Calculated properties

* CaLa$_2$Cu (P4mm, #99): DFT (r2SCAN) ħω_p 3.52 eV, root mean square (RMS) electron velocity on the Fermi surface 3.76 ×10⁵ m/s, λ × ρ$_0$ 15.9 ×10⁻¹⁶ Ω m², ω$_p$,min 2.92 eV, ħω_p (max) 3.78 eV, product of bulk resistivity and mean free path (ρ$_{0λ}$) along the optimal axis 13.6 ×10⁻¹⁶ Ω m²
* V$_2$Co$_3$Si (P6$_3$/mmc, #194): DFT (r2SCAN) ħω_p 2.24 eV, root mean square (RMS) electron velocity on the Fermi surface 1.59 ×10⁵ m/s, λ × ρ$_0$ 17.2 ×10⁻¹⁶ Ω m², ω$_p$,min 1.67 eV, ħω_p (max) 2.47 eV, product of bulk resistivity and mean free path (ρ$_{0λ}$) along the optimal axis 14.2 ×10⁻¹⁶ Ω m²
* NiCu$_4$Zn$_4$ (I4/mmm, #139): DFT (r2SCAN) ħω_p 7.69 eV, root mean square (RMS) electron velocity on the Fermi surface 9.06 ×10⁵ m/s, λ × ρ$_0$ 7.85 ×10⁻¹⁶ Ω m², ω$_p$,min 7.59 eV, ħω_p (max) 7.89 eV, product of bulk resistivity and mean free path (ρ$_{0λ}$) along the optimal axis 7.84 ×10⁻¹⁶ Ω m²
* NbPd2Zn3 (P4/mmm): DFT (r2SCAN) ħω_p 4.89 eV, root mean square (RMS) electron velocity on the Fermi surface 6.85 ×10⁵ m/s, λ × ρ$_0$ 15.0 ×10⁻¹⁶ Ω m², ω$_p$,min 4.32 eV, ħω_p (max) 5.15 eV, product of bulk resistivity and mean free path (ρ$_{0λ}$) along the optimal axis 13.2 ×10⁻¹⁶ Ω m²
* ZrPd$_2$P$_2$ (P-3m1, #164): DFT (r2SCAN) ħω_p 5.71 eV, root mean square (RMS) electron velocity on the Fermi surface 5.61 ×10⁵ m/s, λ × ρ$_0$ 9.16 ×10⁻¹⁶ Ω m², ω$_p$,min 5.50 eV, ħω_p (max) 6.11 eV, product of bulk resistivity and mean free path (ρ$_{0λ}$) along the optimal axis 8.21 ×10⁻¹⁶ Ω m²
* Ca2NiRh (R3m): r2SCAN+rVV10 ħω_p 3.11 eV, root mean square (RMS) electron velocity on the Fermi surface 3.23 ×10⁵ m/s, λ × ρ$_0$ 20.7 ×10⁻¹⁶ Ω m², ω$_p$,min 2.92 eV, ħω_p (max) 3.20 eV, product of bulk resistivity and mean free path (ρ$_{0λ}$) along the optimal axis 17.3 ×10⁻¹⁶ Ω m²
* NiCuGa6 (Cmmm): DFT (r2SCAN) ħω_p 6.88 eV, root mean square (RMS) electron velocity on the Fermi surface 10.2 ×10⁵ m/s, λ × ρ$_0$ 11.0 ×10⁻¹⁶ Ω m², ω$_p$,min 5.37 eV, ħω_p (max) 8.05 eV, product of bulk resistivity and mean free path (ρ$_{0λ}$) along the optimal axis 8.50 ×10⁻¹⁶ Ω m²
* Ca$_2$PtZn$_3$Ga$_4$ (P-4m2, #115): DFT (r2SCAN) ħω_p 5.88 eV, root mean square (RMS) electron velocity on the Fermi surface 8.02 ×10⁵ m/s, λ × ρ$_0$ 11.8 ×10⁻¹⁶ Ω m², ω$_p$,min 4.64 eV, ħω_p (max) 6.41 eV, product of bulk resistivity and mean free path (ρ$_{0λ}$) along the optimal axis 9.94 ×10⁻¹⁶ Ω m²
* MgAl$_5$S$_8$ (F-43m, #216): DFT (r2SCAN) ħω_p 3.11 eV, root mean square (RMS) electron velocity on the Fermi surface 6.34 ×10⁵ m/s, λ × ρ$_0$ 32.8 ×10⁻¹⁶ Ω m²
* YAu8In2 (C2/m): DFT (r2SCAN) ħω_p 4.81 eV, root mean square (RMS) electron velocity on the Fermi surface 7.71 ×10⁵ m/s, λ × ρ$_0$ 17.7 ×10⁻¹⁶ Ω m², ω$_p$,min 4.29 eV, ħω_p (max) 5.10 eV, product of bulk resistivity and mean free path (ρ$_{0λ}$) along the optimal axis 15.7 ×10⁻¹⁶ Ω m²
* La$_2$PdAl$_6$Si$_4$ (R-3m, #166): DFT (r2SCAN) ħω_p 3.57 eV, root mean square (RMS) electron velocity on the Fermi surface 6.40 ×10⁵ m/s, λ × ρ$_0$ 25.7 ×10⁻¹⁶ Ω m², ω$_p$,min 1.97 eV, ħω_p (max) 4.15 eV, product of bulk resistivity and mean free path (ρ$_{0λ}$) along the optimal axis 19.4 ×10⁻¹⁶ Ω m²
* Cr2P3 (C2/m): DFT (r2SCAN) ħω_p 2.01 eV, root mean square (RMS) electron velocity on the Fermi surface 3.59 ×10⁵ m/s, λ × ρ$_0$ 44.8 ×10⁻¹⁶ Ω m², ω$_p$,min 1.24 eV, ħω_p (max) 2.72 eV, product of bulk resistivity and mean free path (ρ$_{0λ}$) along the optimal axis 26.0 ×10⁻¹⁶ Ω m²
* ordered W$_{0.5}$Mo$_{0.5}$Te$_{0.5}$S$_{1.5}$ (P3m1, #156): r2SCAN+rVV10 ħω_p 0.55 eV, root mean square (RMS) electron velocity on the Fermi surface 1.96 ×10⁵ m/s, λ × ρ$_0$ 346 ×10⁻¹⁶ Ω m², ω$_p$,min 0.00 eV, ħω_p (max) 0.68 eV, product of bulk resistivity and mean free path (ρ$_{0λ}$) along the optimal axis 230 ×10⁻¹⁶ Ω m²
* SmPtGe (Pmmn, #59): DFT (r2SCAN) ħω_p 3.05 eV, root mean square (RMS) electron velocity on the Fermi surface 4.87 ×10⁵ m/s, λ × ρ$_0$ 27.3 ×10⁻¹⁶ Ω m², ω$_p$,min 2.57 eV, ħω_p (max) 3.65 eV, product of bulk resistivity and mean free path (ρ$_{0λ}$) along the optimal axis 19.5 ×10⁻¹⁶ Ω m²
* SrScMg2 (P4/mmm): DFT (r2SCAN) ħω_p 3.79 eV, root mean square (RMS) electron velocity on the Fermi surface 4.31 ×10⁵ m/s, λ × ρ$_0$ 15.3 ×10⁻¹⁶ Ω m², ω$_p$,min 2.88 eV, ħω_p (max) 4.17 eV, product of bulk resistivity and mean free path (ρ$_{0λ}$) along the optimal axis 13.0 ×10⁻¹⁶ Ω m²
* Sc$_6$Ir$_7$Al$_{16}$ (Fm-3m, #225): DFT (r2SCAN) ħω_p 2.05 eV, root mean square (RMS) electron velocity on the Fermi surface 2.29 ×10⁵ m/s, λ × ρ$_0$ 31.9 ×10⁻¹⁶ Ω m², transport spin polarisation -34 %